DFT results

## CH3CCH(a) → CH2CCH(a) + H(a) on the Rh(100) facet
harmonic transition-state theory on rev-vdW-DF2 results
remark: this method missed its lab check on barriers
log10 kf(200 °C) in s⁻¹: 7.8
log10 kf(300 °C) in s⁻¹: 8.6
log10 kf(400 °C) in s⁻¹: 9.1
log10(k_rev/s⁻¹) at 300 °C, per site at unit coverages: 8.1
log10 of the reactive uptake coefficient per gas-surface collision at T = 300 °C: 0.0

## dissociation of SiHCl3* into SiCl3* and H* on the Si-terminated C54 TiSi2(111) surface precovered with 5.9 I atoms/nm², periodic surface cell of 1.36 square nanometres
harmonic transition-state theory on optB88-vdW//rev-vdW-DF2 results
remark: the same calculation in rev-vdW-DF2 missed its lab check on clean surfaces' barriers; the layer has a lower arrangement that the search missed; the barrier may be too high, as the path starts above the reactants' lowest state; the surface itself rearranges; the layer rearranges into a higher form than its reference, and a lower one may exist; may be too fast, as any rise to the separated fragments isn't counted
log10 kf(200 °C) in s⁻¹: -5.5
log10 kf(300 °C) in s⁻¹: -2.6
log10 kf(400 °C) in s⁻¹: -0.6
decadic logarithm of the reactive sticking coefficient at 300 °C in the absence of blocking by the layer: -14.4

## the reaction H2O* + Cl* → HCl* + OH* on Ir(111) precovered with 7.8 Cl per nm², 1.03 nm² cell
harmonic transition-state theory on optB88-vdW//rev-vdW-DF2 results
remark: the same calculation in rev-vdW-DF2 missed its lab check on clean surfaces' barriers; the layer rearranges into a higher form than its reference, and a lower one may exist; the barrier may be too high, as the path starts above the reactants' lowest state; the search may have missed a lower arrangement of the layer
log10(kf/s⁻¹) at 200 °C, per site at unit coverages: 1.5
log10(kf/s⁻¹) at 300 °C, per site at unit coverages: 3.6
log10(kf/s⁻¹) at 400 °C, per site at unit coverages: 5.1
log10(k_rev/s⁻¹) at 300 °C, per site at unit coverages: 11.0

## formation of SiH3SiHSiH3* and H* from Si3H8* on the Ni/Si-terminated NiSi(111) slab with CO preadsorbed at a surface density of 8.6 nm⁻², periodic surface cell of 1.16 square nanometres
harmonic transition-state theory on r2SCAN+rVV10//rev-vdW-DF2 results
remark: the same calculation in rev-vdW-DF2 missed its lab check on clean surfaces' barriers; the surface itself rearranges; the barrier may be too high, as the path starts above the reactants' lowest state; the layer rearranges into a higher form than its reference, and a lower one may exist
log10 kf(200 °C) in s⁻¹: -7.5
log10 kf(300 °C) in s⁻¹: -4.3
log10 kf(400 °C) in s⁻¹: -2.1

## the reaction COH* → OH* + C* on Hf/N-terminated HfN(100)
harmonic transition-state theory on r2SCAN+rVV10//rev-vdW-DF2 results
remark: the same calculation in rev-vdW-DF2 missed its lab check on barriers
log10 kf(200 °C) in s⁻¹: 12.5
log10 kf(300 °C) in s⁻¹: 12.6
log10 kf(400 °C) in s⁻¹: 12.6
log10(k_rev/s⁻¹) at 300 °C, per site at unit coverages: -6.9

## the reaction NiHCl* + H* → NiCl* + H2* on Al-terminated Ni2Al3(10-11)
harmonic transition-state theory on RPBE//rev-vdW-DF2 results
remark: the saddle is only one stage's, and another may be higher; DFT didn't follow the whole path
log10(kf/s⁻¹) at 200 °C, per site at unit coverages: 4.9
log10(kf/s⁻¹) at 300 °C, per site at unit coverages: 6.4
log10(kf/s⁻¹) at 400 °C, per site at unit coverages: 7.5
log10(k_rev/s⁻¹) at 300 °C, per site at unit coverages: 8.5

## the reaction AlH(CH3)2* + Ti(CH3)Cl3* → AlH(CH3)2Cl* + Ti(CH3)Cl2* on Al-terminated Al3Ti(110)
harmonic transition-state theory on RPBE//rev-vdW-DF2 results
log10(kf/s⁻¹) at 200 °C, per site at unit coverages: 6.7
log10(kf/s⁻¹) at 300 °C, per site at unit coverages: 7.8
log10(kf/s⁻¹) at 400 °C, per site at unit coverages: 8.7
log10(k_rev/s⁻¹) at 300 °C, per site at unit coverages: 9.8

## MoOCl4* → MoCl4* + O* on Mo(321) precovered with 16.2 B/nm², periodic surface cell of 1.11 square nanometres
harmonic transition-state theory on RPBE//rev-vdW-DF2 results
remark: it may split as it lands; the search may have missed a lower arrangement of the layer; the barrier may be far too high, as the top wasn't joined to the reactant; no saddle, as the path falls straight to the products; may be too fast, as any rise to the separated fragments isn't counted
log10 kf(200 °C) in s⁻¹: 2.9
log10 kf(300 °C) in s⁻¹: 4.5
log10 kf(400 °C) in s⁻¹: 5.7

## dissociation of adsorbed Si2Cl6 into 2 adsorbed SiCl3 on the Si-terminated CoSi2(111) surface precovered with 5.4 Co per nm², periodic surface cell of 1.12 square nanometres
harmonic transition-state theory on r2SCAN+rVV10//rev-vdW-DF2 results
remark: the same calculation in rev-vdW-DF2 missed its lab check on clean surfaces' barriers; may include the slab's own magnetism; the path may rise further; only an estimate, as no saddle converged; may be too fast, as any rise to the separated fragments isn't counted
log10 kf(200 °C) in s⁻¹: 11.5
log10 kf(300 °C) in s⁻¹: 11.7
log10 kf(400 °C) in s⁻¹: 11.8
log10 of the reactive uptake coefficient per gas-surface collision at T = 300 °C: 0.0

## MoO2Br2* → MoO2Br* + Br* step on Si-terminated t-MoSi2(112) at a CH3 precoverage of 6.5 nm⁻², periodic surface cell of 1.24 square nanometres
harmonic transition-state theory on rev-vdW-DF2 results
remark: this method missed its lab check on clean surfaces' barriers; the surface itself rearranges; the layer rearranges into a higher form than its reference, and a lower one may exist; it may split as it lands; the layer has a lower arrangement that the search missed; the saddle has no imaginary mode on a rigid slab; may include a further rebuilding of the surface; may be too fast, as any rise to the separated fragments isn't counted
log10 kf(200 °C) in s⁻¹: 8.0
log10 kf(300 °C) in s⁻¹: 8.8
log10 kf(400 °C) in s⁻¹: 9.4

## surface step CHCHCCHCCHCH* → CHCHCCHC* + C2H2* on aluminum/copper-terminated η2-CuAl(001), cell axes b < c < a
harmonic transition-state theory on rev-vdW-DF2 results
remark: this method missed its lab check on barriers
log10 kf(200 °C) in s⁻¹: -9.4
log10 kf(300 °C) in s⁻¹: -5.4
log10 kf(400 °C) in s⁻¹: -2.7
log10(k_rev/s⁻¹) at 300 °C, per site at unit coverages: 3.3

## reaction Al(N(CH3)2)2(acac)* → Al(N(CH3)2)2* + acac* on Al/Cu-terminated θ-CuAl2(101), acac: acetylacetonate
harmonic transition-state theory on r2SCAN+rVV10//rev-vdW-DF2 results
remark: the same calculation in rev-vdW-DF2 missed its lab check on barriers; the surface itself rearranges
log10 kf(200 °C) in s⁻¹: 3.8
log10 kf(300 °C) in s⁻¹: 5.5
log10 kf(400 °C) in s⁻¹: 6.7
log10(k_rev/s⁻¹) at 300 °C, per site at unit coverages: 9.8
log10 of the reactive uptake coefficient per gas-surface collision at T = 300 °C: 0.0

## the reaction MoI* → Mo* + I* on Si-terminated Mo3Si(110) precovered with 11.8 Si per nm², 1.35 nm² cell
harmonic transition-state theory on r2SCAN+rVV10//rev-vdW-DF2 results
remark: the same calculation in rev-vdW-DF2 missed its lab check on clean surfaces' barriers; the surface itself rearranges; the barrier may be too high, as the path starts above the reactants' lowest state
log10 kf(200 °C) in s⁻¹: 5.9
log10 kf(300 °C) in s⁻¹: 7.0
log10 kf(400 °C) in s⁻¹: 7.8
log10(k_rev/s⁻¹) at 300 °C, per site at unit coverages: 9.5

## surface reaction CCHCH2CHC(ads) + O(ads) → CCHCHCHC(ads) + OH(ads) on Pt(111)
harmonic transition-state theory on rev-vdW-DF2 results
remark: this method missed its lab check on barriers
log10(kf/s⁻¹) at 200 °C, per site at unit coverages: -1.2
log10(kf/s⁻¹) at 300 °C, per site at unit coverages: 1.4
log10(kf/s⁻¹) at 400 °C, per site at unit coverages: 3.2
log10(k_rev/s⁻¹) at 300 °C, per site at unit coverages: 1.2

## reaction Al(N(CH3)2)2(MeCp)* → Al(N(CH3)2)(MeCp)* + N(CH3)2* on Al-terminated D023-ZrAl3(110)
harmonic transition-state theory on rev-vdW-DF2 results
remark: this method missed its lab check on barriers
log10 kf(200 °C) in s⁻¹: 8.1
log10 kf(300 °C) in s⁻¹: 9.0
log10 kf(400 °C) in s⁻¹: 9.7
log10(k_rev/s⁻¹) at 300 °C, per site at unit coverages: 2.2
log10 of the reactive uptake coefficient per gas-surface collision at T = 300 °C: 0.0

## surface reaction SiH4* + Cl* ⟶ SiH3* + HCl* over Si-terminated TaSi2(10-12) with 9.2 nm⁻² of preadsorbed Cl, periodic surface cell of 1.53 square nanometres
harmonic transition-state theory on RPBE//rev-vdW-DF2 results
remark: the surface itself rearranges; an adsorbed state may be short-lived; the layer rearranges into a higher form than its reference, and a lower one may exist; the layer has a lower arrangement that the search missed; the barrier may be too high, as the path starts above the reactants' lowest state; may include a further rebuilding of the surface; the layer is metastable; only an estimate, as no saddle converged
log10(kf/s⁻¹) at 200 °C, per site at unit coverages: -32.5
log10(kf/s⁻¹) at 300 °C, per site at unit coverages: -25.1
log10(kf/s⁻¹) at 400 °C, per site at unit coverages: -19.9